| Crystal | Symmetry | System | Theory | Remark | Result |
|---|---|---|---|---|---|
| orthorhombic PtTa | Amm2, orthorhombic | on the lattice of MoPt | GGA-PBEsol | - | N(E) within ~0.2 eV of E$_{F}$ 0.898 states/eV per atom |
| tetragonal Bi$_{2}$AsN | P4/mmm, tetragonal | - | TASK | - | N(E) within ~0.2 eV of E$_{F}$ 0.131 states/eV per atom |
| tetragonal Mo$_{5}$Nb$_{2}$W | I4/mmm, tetragonal | - | r²SCAN | - | N(E) within ~0.2 eV of E$_{F}$ 0.454 states/eV per atom |
| cubic In$_{2}$La$_{6}$NO | Fm-3m, cubic | on the lattice of La6Al2NO | GGA-PBEsol | doubtful | N(E) within ~0.2 eV of E$_{F}$ 0.530 states/eV per atom |
| Ti2Se3 | R-3c | -0.5% biaxial strain in the (0001) plane | GFN1-xTB (tight binding) | - | N(E) within ~0.2 eV of E$_{F}$ 3.981 states/eV per atom; strain-induced change in total energy 0.251 meV per atom; ⟨σ$_{∥}$⟩ (tension positive) -0.526 GPa |
| trigonal AuRu | P-3m1, trigonal | - | HSE06 | - | N(E) within ~0.2 eV of E$_{F}$ 0.524 states/eV per atom; mean magnitude of the group velocity on the Fermi surface 6.906 10⁵ m/s; Hill shear modulus 66.76 GPa; Hill-averaged Young's modulus 180.5 GPa; elastic stiffness constant C$_{11}$ 411.5 GPa; elastic stiffness constant C$_{12}$ 171.5 GPa |
| tetragonal InAu$_{2}$Y$_{3}$ | P4/mmm, tetragonal | +2% biaxial strain in the (100) plane | HSE06 | - | N(E) within ~0.2 eV of E$_{F}$ 0.462 states/eV per atom; strain-induced change in total energy 9.373 meV per atom; ⟨σ$_{∥}$⟩ (tension positive) 3.013 GPa |
| tetragonal Zn$_{2}$PSe$_{4}$ | I-42m, tetragonal | - | GGA-PBEsol | - | N(E) within ~0.2 eV of E$_{F}$ 0.376 states/eV per atom |
| tetragonal Rh$_{3}$TaTi$_{4}$ | P4/mmm, tetragonal | - | r2SCAN+rVV10 | - | N(E) within ~0.2 eV of E$_{F}$ 0.961 states/eV per atom |
| tetragonal Au$_{2}$RuY$_{3}$ | P4/mmm, tetragonal | - | r²SCAN | - | N(E) within ~0.2 eV of E$_{F}$ 0.554 states/eV per atom; isotropically averaged Drude plasma energy 4.986 eV; in-plane Drude plasma frequency 4.902 eV; intraband plasma frequency ω$_{p}$ (E ∥ c) 5.151 eV; orientationally averaged ρλ figure of merit 12.89 10⁻¹⁶ Ω m²; basal-plane ρλ 13.19 10⁻¹⁶ Ω m² |
| TaWSSe3 | P3m1 | - | LDA (VWN) | - | N(E) within ~0.2 eV of E$_{F}$ 0.461 states/eV per atom |
| hexagonal In$_{3}$Ir$_{2}$Ta$_{3}$ | P-62m, hexagonal | - | MS2 | - | N(E) within ~0.2 eV of E$_{F}$ 0.545 states/eV per atom |
| SrAlN | P4/nmm | - | HSE12s | - | N(E) within ~0.2 eV of E$_{F}$ 0.152 states/eV per atom |
| tetragonal AgZr$_{4}$Hf | P4/mmm, tetragonal | - | optB88-vdW | - | N(E) within ~0.2 eV of E$_{F}$ 1.141 states/eV per atom |
| orthorhombic TiPTe | Immm, orthorhombic | - | HISS+SOC | - | N(E) within ~0.2 eV of E$_{F}$ 0.082 states/eV per atom |
| Sr2BaIn | P4mm | on the lattice of Sr2BaAl | HSE06 | - | N(E) within ~0.2 eV of E$_{F}$ 0.539 states/eV per atom; mean magnitude of the group velocity on the Fermi surface 3.914 10⁵ m/s |
| LaNi3Cu2 | P6/mmm | -1.2% biaxial strain in the (0001) plane | LDA | - | N(E) within ~0.2 eV of E$_{F}$ 0.564 states/eV per atom |
| hexagonal MoW$_{3}$C$_{4}$ | P-6m2, hexagonal | - | mBEEF | - | N(E) within ~0.2 eV of E$_{F}$ 0.161 states/eV per atom |
| tetragonal Y$_{2}$La$_{3}$Al | P4/mmm, tetragonal | - | LDA | - | N(E) within ~0.2 eV of E$_{F}$ 1.242 states/eV per atom |
| tetragonal Pt$_{8}$Ta | I4/mmm, tetragonal | - | WC | - | N(E) within ~0.2 eV of E$_{F}$ 0.874 states/eV per atom |
| InP | I4/m | at 2 GPa | GGA-PBEsol | doubtful | N(E) within ~0.2 eV of E$_{F}$ 0.385 states/eV per atom |
| tetragonal ZnIrCa$_{2}$C | P4/mmm, tetragonal | - | GGA-PBEsol | - | N(E) within ~0.2 eV of E$_{F}$ 0.451 states/eV per atom; Hill shear modulus 46.63 GPa; Hill-averaged Young's modulus 117.6 GPa; elastic stiffness constant C$_{11}$ 144.2 GPa; elastic stiffness constant C$_{12}$ 9.49 GPa; elastic stiffness constant C$_{13}$ 27.26 GPa |
| D019 SnNi$_{3}$ | - | - | optPBE-vdW | - | N(E) within ~0.2 eV of E$_{F}$ 0.642 states/eV per atom |
| hexagonal Al$_{2}$Pt$_{3}$La | P6/mmm, hexagonal | - | SG4 | - | N(E) within ~0.2 eV of E$_{F}$ 0.320 states/eV per atom |
| tetragonal Ni$_{2}$RhTi | I4/mmm, tetragonal | at 4.5 GPa | r2SCAN-L | - | N(E) within ~0.2 eV of E$_{F}$ 0.871 states/eV per atom; mean magnitude of the group velocity on the Fermi surface 2.081 10⁵ m/s; spin polarization around the Fermi energy -45.01 %; highest spin moment of any atom 0.408 Bohr magnetons |
| tetragonal Au$_{3}$Rh$_{2}$ | I4/mmm, tetragonal | - | GGA-PBEsol | - | N(E) within ~0.2 eV of E$_{F}$ 1.271 states/eV per atom; spin polarization around the Fermi energy -16.21 %; Hill shear modulus 53.08 GPa; Hill-averaged Young's modulus 146.8 GPa; elastic stiffness constant C$_{11}$ 284.3 GPa; elastic stiffness constant C$_{12}$ 160.3 GPa |
| orthorhombic Sc$_{3}$Sb$_{2}$S | Immm, orthorhombic | - | TPSS | - | N(E) within ~0.2 eV of E$_{F}$ 0.373 states/eV per atom |
| tetragonal Al$_{2}$VHf | I4/mmm, tetragonal | - | r²SCAN | - | N(E) within ~0.2 eV of E$_{F}$ 0.516 states/eV per atom; mean magnitude of the group velocity on the Fermi surface 4.410 10⁵ m/s; isotropically averaged Drude plasma energy 4.465 eV; in-plane Drude plasma frequency 4.493 eV; intraband plasma frequency ω$_{p}$ (E ∥ c) 4.408 eV; orientationally averaged ρλ figure of merit 13.21 10⁻¹⁶ Ω m² |
| rhombohedral V$_{2}$MoS$_{6}$ | R-3, rhombohedral | +0.8% uniaxial strain along [11-20] | rVV10 | - | N(E) within ~0.2 eV of E$_{F}$ 0.654 states/eV per atom; strain-induced change in total energy 0.572 meV per atom; stress along the uniaxial loading direction (positive for tension) 1.156 GPa |
| monoclinic InP$_{3}$Sb$_{4}$ | Cm, monoclinic | on the lattice of InB3Sb4 | r²SCAN | - | N(E) within ~0.2 eV of E$_{F}$ 0.421 states/eV per atom |
| cubic Cu$_{7}$Si | Fm-3m, cubic | - | HSE12s | doubtful: the k-mesh, or the interpolation on it, may be too coarse | N(E) within ~0.2 eV of E$_{F}$ 0.221 states/eV per atom |
| B11 CuTi | - | - | TM | - | N(E) within ~0.2 eV of E$_{F}$ 0.617 states/eV per atom; mean magnitude of the group velocity on the Fermi surface 3.799 10⁵ m/s |